Simulation summary

bare wurtzite ZnO(10-10) surface, surface Zn atom (bonded to H and 3 O; 0.3 Å above the adsorbate-free surface's top heavy atom) beside reacted GeH4 (split into GeH3 (on O) and H (on Zn)), surface coverage 0.75 nm⁻² by r2SCAN ΔSCF on r2SCAN+rVV10 geometries (remark: its lab check passed, but had no case like this; other products may be lower) → Zn 2p3/2 core-level shift with respect to the substrate line 0.41 eV, Zn 2p3/2 core-level shift excluding final-state screening, relative to the same line of the substrate 0.49 eV, Zn 2p3/2 XPS shift due to final-state effects, measured from the substrate's own peak -0.08 eV
amorphous InGaZnO<sub>4</sub> bearing 6.9 OH groups per square nanometer, surface Zn atom (bonded to 4 O; 2.6 Å below the adsorbate-free surface's top heavy atom) beside the adsorbed product of the step O-GaEt2* + H2O → O-GaEt(OH)* + C2H6 (earlier: GaEt3 binds at O-H and loses Et as C2H6), surface coverage 0.86 nm⁻² by HSE06 ΔSCF on r2SCAN+rVV10 geometries (remark: its lab check passed, but had no case like this; one small patch, and a learned potential made the glass; the surface is metastable, as it has a lower form; the product may have lower forms) → Zn 2p3/2 core-level shift with respect to the substrate line 0.36 eV